crystal & symmetry & system & theory & remark & electronic DOS in a window of about ±0.2 eV centered on the Fermi energy [states/eV per atom] \\
\hline
cubic CdAg$_2$Li & #225 & (1 1 0) surface, film thickness 4.7 Å & r2SCAN+D3(BJ) & doubtful & 0.367 \\
monoclinic WReS$_4$ & #6 & 2D form, 1L & PBE+D3(BJ) & - & 0.485 \\